Formula & Symmetry & System & Theory & Result \\
\hline
Al6 Co1 Ni2 Ru3 & Amm2, #38 & neutral cobalt-on-aluminum antisite (CoAl) (next to 6 Al, 4 Ni and 4 Ru), 24-atom cell, from the pure elements & PET-OMat-S (machine-learned potential) & E_form 1.8 eV \\
U2Ru2Sn & P4/mbm & (100) surface, 3.7 Å film & r²SCAN+SOC & electronic DOS in a window of about ±0.2 eV centered on the Fermi energy 2.800 states/eV per atom \\